Simulation summary

At the rev-vdW-DF2 level, WBr5 adsorbed on (112)-oriented, Si-terminated tetragonal WSi2 after prior adsorption of 6.4 Cl atoms/nm² (in-plane cell area 1.24 nm²) (remark: the surface itself rearranges; the layer rearranges into a higher form than its reference, and a lower one may exist; the layer has a lower arrangement that the search missed; may include a further rebuilding of the surface) shows a net Bader charge on the adsorbate of -0.40 e, a work function change on adsorption of 0.08 eV and a highest harmonic wavenumber of the adsorbate of 247 cm-1.
According to DFT (r2SCAN), a pair made of a hydrogen interstitial defect and a hydrogen interstitial defect (H_{i}–H_{i}) in rhombohedral lanthanum aluminate (R-3c) (charge 0, Ci symmetry, atom: the other of the defect's two H, with 1 H and 2 La as neighbours) has a single-atom (Einstein) wavenumber (stiffest axis, with all other atoms held) of 2846 cm-1, a single-atom (Einstein) wavenumber (middle axis, with all other atoms held) of 1596 cm-1 and a single-atom (Einstein) wavenumber (softest axis, with all other atoms held) of 836 cm-1.
According to optB88-vdW//rev-vdW-DF2, adsorbed CH4 on the Al/Cu-terminated (001) facet of the η2 phase of CuAl (lattice parameters a > c > b) (remark: the same calculation in rev-vdW-DF2 missed its lab check on binding energies) has a harmonic free energy of adsorption at 10 Pa (200 °C) of 0.61 eV, a harmonic free energy of adsorption at 10 Pa (300 °C) of 0.75 eV and a harmonic free energy of adsorption at 10 Pa (400 °C) of 0.89 eV.
At the r2SCAN+rVV10 level, single Zr atom on freestanding 1T-HfSe2 monolayer with one Se vacancy in the top Se layer (remark: not checked against measurements; may not be converged; a trap on the path costs more to leave; from below, a trap on the path costs more to leave; assumes that the spin changes freely) shows a barrier to pass through the sheet from where it lands (from above) of 1.98 eV and a barrier to pass through the sheet from where it lands (from below) of 2.03 eV.
According to PBEsol ΔSCF on r2SCAN+rVV10 geometries, a C atom (bonded to 3 H and C; 3.5 Å above the adsorbate-free surface's top heavy atom; one of 2 alike) of intact adsorbed dicobalt hexacarbonyl tert-butylacetylene on clean Cu(111) (adsorbed at an areal density of 0.67/nm²) (remark: not checked against measurements; partly dissociated, with a bond stretched by over 18%) has a core-level C 1s binding-energy shift (relative to C bonded to 3 H and C in gaseous CCTBA, after adding the adsorbate-free surface's work function) of -1.62 eV.
According to PBEsol ΔSCF on r2SCAN+rVV10 geometries, a C atom (in CH3Zn; bonded to 3 H and Zn) of reacted ZnMe2 (split into CH3Zn (on Ge) and CH3 (on Si)) on Si0.5Ge0.5(100)-(2×1) slab whose dimer atoms each carry one H (adsorbed at an areal density of 0.82/nm²) (remark: its lab check passed, but had no case like this; one random arrangement of the alloy; other products may be lower; a charge-transfer final state, so the main line may lie higher) has a core-level C 1s binding energy (from the vacuum level of the adsorbate-free surface, calibrated to one measured line) of 288.65 eV.
According to r2SCAN with a full core hole, an O atom (neighbours Ga at 1.83 Å (which has 4 O), Zn at 1.88 Å (3 O), Zn at 1.90 Å (3 O); 3.28 Å from the defect) at an O vacancy (charge 0; the missing O was bonded to 1 In and 2 Zn; nearest metals In at 1.7 Å, Zn at 1.7 Å, Zn at 2.9 Å, Ga at 3.1 Å and Ga at 3.3 Å) in low-density non-crystalline InGaZnO4 (mass density 5.24 g/cm³) (1 eV broadening, energies calibrated against the measured ZnO peak) (remark: such values missed their lab check; a learned potential made the glass) has an onset of the O K-edge absorption (where the cross-section reaches 0.25 Mb) of 532.57 eV, a centroid of the O K-edge absorption (over 528 to 548 eV) of 538.55 eV, a peak energy of the O K-edge absorption (1st of 3 peaks) of 534.4 eV, a peak energy of the O K-edge absorption (2nd of 3 peaks) of 536.6 eV and a peak energy of the O K-edge absorption (3rd of 3 peaks) of 539.5 eV.
At the hybrid DFT (HSE06) level, N on O's site next to interstitial Li in beta-Ga2O3 (C2/m) (charge +1, spin 1/2, on the O site with 3 Ga at a mean 1.87 Å, about C1 symmetry, nucleus: O with 3 Ga at 1.84 to 1.96 Å, 2.69 Å from the atom with the most spin) shows an isotropic ¹⁷O hyperfine coupling a of -19.7 MHz, an axial ¹⁷O hyperfine coupling b (A∥ = a + 2b) of -8.82 MHz, a quadrupole coupling eQVzz/h of ¹⁷O of 5.69 MHz, a field-gradient asymmetry η of 0.05, a net spin on the atom (in its Voronoi cell) of 0.050 electrons and a net s spin on the atom (in its PAW sphere) of 0.003 electrons.
At the r2SCAN+rVV10 level, an m-ZrO2 (-111) slab in vacuum (P21/c, 6 cation layers) (Ba-doped in the top cation layer, 1 Ba on Zr sites and 1 oxygen vacancy per 44 Å², unpassivated) (remark: not checked against measurements; the k-mesh can miss a band edge) shows an ionisation energy (face near the dopants) of 5.10 eV, an ionisation energy (far face) of 6.85 eV, an electron affinity (face near the dopants) of 1.20 eV, an electron affinity (far face) of 2.96 eV and a calculated band gap (counting any surface states) of 3.9 eV.
According to HSE06 on r2SCAN geometries, a Ga atom (bonded to 4 O; 3.82 Å from the defect) at interstitial H (charge +1; as a hydroxyl; nearest metals Zn at 2.3 Å, Ga at 2.6 Å, Ga at 2.6 Å, Zn at 2.6 Å and Zn at 2.7 Å) in amorphous oxide of Ga and Zn in the atomic ratio 1:1 (remark: such values missed their lab check; a learned potential made the glass) has a quadrupole coupling C_Q of ⁷¹Ga of -23.1 MHz.
At the rev-vdW-DF2 on r2SCAN+rVV10 geometries level, one Pb atom on suspended single-layer 1H-MoSe2 with a vacancy cluster of one Mo plus three nearest-neighbour Se atoms, cut from the top face (remark: not checked against measurements; assumes that the spin changes freely; leaving the opening costs more) shows a barrier to pass through the sheet from where it lands (from above) of 0.97 eV and a barrier to pass through the sheet from where it lands (from below) of 0.96 eV.
According to ωB97X-D3(BJ), gaseous Hf(NHMe)(NMe2)3⁻ (doublet, anion of: tris(dimethylamido)(methylamido)hafnium) (remark: the ion is at best metastable) has a zero-point energy of 8.069 eV.
At the r2SCAN+rVV10 level, HBr adsorbed on Ge(111), with one H on each top Ge atom (coverage 0.80 per nm², intact) shows a net Bader charge on the adsorbate of -0.03 e and a vacuum level shift on adsorption of 0.24 eV.
At the ωB97M-V//r2SCAN+rVV10 level, the etch step (*O)3SiF + HF(g) + H2O(g) → (*O)2SiF2 + *OH + H2O(g) (HF breaking the Si-O back bond, with H2O as the proton's relay; biaxially strained by +4%) on α-cristobalite SiO2(101) with 4.9 ≡Si-OH per nm² (one OH per surface Si bearing it) (surface area of 1.76 nm² per cell) (remark: r2SCAN+rVV10 missed its lab check on barriers) shows an activation barrier (from the adsorbed state) of 0.99 eV, a transition-state energy (relative to the separated reactants) of -0.26 eV, a reverse barrier (from the adsorbed products) of 0.68 eV and an overall barrier (largest rise from any state to a later one, desorption included) of 0.99 eV.
At the rev-vdW-DF2 level, the balanced reaction Pt(CH3)2(CO)2(g) + 2 H2O(g) ⟶ Pt(s) + 5 H2(g) + 4 CO(g) (remark: this method missed its lab check, putting depositions too far uphill) shows an electronic reaction energy of 4.72 eV, a reaction free energy with each gas at 1 bar (200 °C) of 0.12 eV, a reaction free energy with each gas at 1 bar (300 °C) of -0.61 eV and a reaction free energy with each gas at 1 bar (400 °C) of -1.35 eV.
According to LAK on r2SCAN geometries, an In atom (neighbours O at 2.07, 2.16, 2.18, 2.21 and 2.32 Å; H at 1.85 Å; nearest metal Ga at 3.02 Å; 1.85 Å from the defect) at interstitial H (charge -1; as H on metal; nearest metals In at 1.9 Å, Ga at 1.9 Å, Zn at 2.6 Å, Ga at 2.8 Å and Zn at 3.1 Å) in amorphous mixed oxide of indium, gallium and zinc in the atomic proportions 1:4:1 (remark: such values missed their lab check, which had only other elements; a learned potential made the glass; usually not the lowest form at this charge; includes a lasting rearrangement of the glass) has a quadrupole coupling C_Q of ¹¹⁵In of -146 MHz and a field-gradient asymmetry η of 0.60.
According to DFT (r2SCAN), vanadium aluminum carbide (P6_3/mmc) (MAX phase, [2-1-10] shear in the (0001) plane with the other five stress components relaxed) (remark: not checked against measurements) has an engineering shear strain at the peak stress of 14 %.
At the HSE06 on r2SCAN+rVV10 geometries level, wurtzite GaN doped with 4.17% Fe on the cation sites (zero stress, one Ga46Fe2N48 SQS supercell, best unconstrained minimum-energy path found for switching 48 f.u.) (remark: not checked against measurements) shows a switching barrier of 113.7 meV per formula unit.
According to PBEsol on r2SCAN geometries, potassium diffusing by the vacancy mechanism in tantalum (Im-3m) (on the Ta sublattice, in a pair with one Ta vacancy) (remark: not checked against measurements) has a migration barrier (in all three dimensions) of 1.46 eV and a top of the highest hop in which the guest moves (above the lowest guest-vacancy pair) of 1.46 eV.
According to HISS, vanadium (V, which isn't a vacancy) on Ti's site in rutile TiO2 (P42/mnm) (net spin 1 μB at charge 0 and 2 μB at charge -1) (remark: depends on the cell's size; this method missed its lab check) has a transition level above valence band (0/-1) of 2.29 eV and a transition level below conduction band (0/-1) of 1.86 eV.
At the DFT (r2SCAN) level, interstitial oxygen near the interface between amorphous Al2O3 and the underlying amorphous SiO2 (depth 3.4 Å in amorphous Al2O3 measured from interface 1, bonds to 1 O and 1 Si in the +1 charge state and to 2 Si in the -2 state) (remark: one site in one model; one charge is only metastable; includes a wider rearrangement of the stack; the defect moves or rebonds away from this site; not converged with the cell's size; an unsure charge correction; its depth differs with its charge; the same calculation in HSE06 missed its lab check) shows a transition level above valence band of amorphous Al2O3 (-1/-2) of -0.63 eV.
According to HSE06 ΔSCF on r2SCAN+rVV10 geometries, an N atom (bonded to N and O) of intact adsorbed N2O on amorphous HfO2 with 6.7 F per nm² (coverage 0.84 per nm²) (remark: not checked against measurements; one small patch, and a learned potential made the glass; the surface is metastable, as it has a lower form; less sure, as electrons probably drifted into a level that the hole pulls down) has a core-level N 1s binding-energy shift (relative to N bonded to N and O in gaseous N2O) of -0.50 eV.
According to r2SCAN+rVV10 on r2SCAN geometries, (11-22) cleavage of ruthenium (P6_3/mmc) (interlayer spacing 1.14 Å at the cleavage plane) (remark: not checked against measurements) has a relaxed work of separation (both faces together, in the 1×1 cell) of 7.65 J/m², a rigid work of separation (both faces together, unrelaxed) of 8.00 J/m² and a peak traction (in rigid separation, estimated at r2SCAN's peak opening) of 46.5 GPa.
At the optB86b-vdW on r2SCAN geometries level, dissolved K in WN (Pm-3m) (rich limits set by the pure elements or spontaneous vacancies, ignoring other compounds) (remark: not checked against measurements) shows an equilibrium activation energy of diffusion as an interstitial, from its most stable site (W-rich) of 3.93 eV and an equilibrium activation energy of diffusion as an interstitial, from its most stable site (N-rich) of 3.93 eV.
According to DFT (r2SCAN), an O atom (bonded to 4 In at 2.18 to 2.20 Å) in am-In2O3 (defect-free, melt-quenched sample 6) (remark: such values missed their lab check; a learned potential made the glass) has a quadrupole coupling C_Q of ¹⁷O of 3.47 MHz and a field-gradient asymmetry η of 0.18.
According to ωB97M-V/SMD//B3LYP-D4 with no outer waters, the aqueous conversion of [Ce(C2H4NO2)3(H2O)3] (tricapped trigonal prismatic, doublet, ligand bound by 3 amine N and 3 carboxyl O) to [Ce(C2H4NO2)3(H2O)] (capped trigonal prismatic, doublet, ligand bound by 3 amine N and 3 carboxyl O) (balanced by liquid water; ligand, in any protonation state: glycinate) (remark: not checked against measurements) has a standard Gibbs energy change at 25 °C of 9.1 kJ/mol.
According to ωB97M-V/SMD//B3LYP-D4, the aqueous cleavage of the Si-O bond of Si-OH at a bridgehead of the cage Si(OSiH2O)3SiH (a cluster model of SiO2) by H3PO4 (associative pathway, 3 additional explicit waters, etchant concentration 1 mol/L) (remark: this method missed its lab check) has a Gibbs energy of the reactant complex relative to the separated reactants (25 °C) of 24.2 kJ/mol, a Gibbs energy of the first transition state relative to the separated reactants (Si-O forms, 25 °C) of 60.2 kJ/mol, a Gibbs energy of the first intermediate relative to the separated reactants (adduct, 25 °C) of 52.2 kJ/mol, a Gibbs energy of the second intermediate relative to the separated reactants (adduct, 25 °C) of 61.2 kJ/mol, a Gibbs energy of the third transition state relative to the separated reactants (Si-O breaks, 25 °C) of 63.2 kJ/mol and a Gibbs energy of the product complex relative to the separated reactants (25 °C) of 19.0 kJ/mol.
According to LAK on r2SCAN geometries, an O atom (bonded to 4 In; 2.27 Å from the defect) at an O vacancy (charge +2; the missing O was bonded to 3 In and 1 Ga; nearest metals In at 1.9 Å, In at 2.2 Å, Ga at 2.4 Å, In at 2.6 Å and In at 3.3 Å) in amorphous oxide of In and Ga in the atomic ratio 3:1 (remark: such values missed their lab check; a learned potential made the glass) has a quadrupole coupling C_Q of ¹⁷O of 4.21 MHz.
At the hybrid DFT (HSE06) level, P on Si's site next to Ti on Hf's site in HfSiO4 (I41/amd) (charge 0, spin 1/2, about C2v symmetry, nucleus: O with 1 P at 1.52 Å, 1 Hf at 2.16 Å and 1 Ti at 2.62 Å, 2.62 Å from the atom with the most spin, mean of 2 alike) shows a net p spin on the atom (in its PAW sphere) of 0.004 electrons.
At the ωB97M(2) with measured sublimation enthalpies and rev-vdW-DF2's formation energy of the solid level, the reaction 5 Ni(CH2CHCH2)Cp(g) + 8 AlCl3(g) + 29/2 H2(g) → Ni5Al3(s) + 5 AlCp(g) + 5 C2H2(g) + 5 CH4(g) + 24 HCl(g) (remark: the same calculation in ωB97M-V missed its lab check) shows a reaction enthalpy at 298 K of 32.56 eV.
At the hybrid DFT (HSE06) level, a pair made of a boron dopant on a silicon site and a sulfur dopant on a carbon site (BSi–SC) in 4H-silicon carbide (4H polytype, charge 0, spin 1/2, on the hexagonal site of C and the hexagonal site of Si, about Cs symmetry, nucleus: S with 1 B at 2.09 Å and 3 Si at 2.18 to 2.23 Å, part of the defect, 2.23 Å from the atom with the most spin) (remark: the cell is far too small for this state; sensitive to the k-mesh; the isotropic part lacks core polarization) shows a principal ³³S hyperfine value (smallest in size) of 50.6 MHz, a principal ³³S hyperfine value (middle in size) of 51.9 MHz and a principal ³³S hyperfine value (largest in size) of 56.3 MHz.
According to LAK on r2SCAN geometries, an O atom (bonded to 3 In; 3.29 Å from the defect) at an O vacancy holding two H (charge 0; as two H on metals; the missing O was bonded to 2 In and 1 Ga; nearest metals Ga at 1.8 Å, In at 2.1 Å, In at 2.5 Å, Ga at 3.0 Å and Zn at 3.0 Å) in amorphous mixed oxide of indium, gallium and zinc in the atomic proportions 2:3:1 (remark: such values missed their lab check; a learned potential made the glass) has a quadrupole coupling C_Q of ¹⁷O of 5.51 MHz.